Simulation summary

With TASK, we obtain for As_O (next to 3 Ca and 3 Mg) in Ca2MgO3 (P-3m1, no. 164) (1 out of 12) a net spin moment of the cell of 1 μB and a largest spin moment on one atom of 0.360 μB.

Calculations on v_Al^{0} (next to 4 P) in Al3NP2 (P63mc, no. 186) (48 atoms per supercell) with DFT-PBEsol (remark: doubtful) yield a net spin moment of the cell of 0.268 μB and a largest spin moment on one atom of 0.022 μB.

Calculations on Ir_Ca in CaO (1 out of 16) with DFT (LDA) yield a net spin moment of the cell of 1 μB and a largest spin moment on one atom of 0.700 μB.

Calculations on v_Mg^{0} (site 2 of 2) in Mg2Sc3GaO8 (Cm, no. 8) (28 atoms per supercell) with DFT-r2SCAN yield a net spin moment of the cell of 2 μB and a largest spin moment on one atom of 0.631 μB.

With DFT-PBEsol, we obtain for Sb_Se in AgGaSSe (I212121, no. 24) (x_Sb = 10%) a net spin moment of the cell of 0.995 μB and a largest spin moment on one atom of 0.200 μB.

With DFT-PBEsol, we obtain for Bi substituting for Mg in orthorhombic MgGeN2 (Pna21) (1 in 8) a net spin moment of the cell of 1 μB and a largest spin moment on one atom of 0.169 μB.

Calculations on Se_P in CrNi5P (P4/mmm, no. 123) (1 out of 4) with DFT-HSE06 yield a net spin moment of the cell of 14.16 μB and a largest spin moment on one atom of 3.183 μB.

Calculations on N substituting for O (next to 4 Er) in Er2Sn2O7 (Fd-3m) (1 in 28) with DFT-PBEsol yield a net spin moment of the cell of 25 μB and a largest spin moment on one atom of 2.889 μB.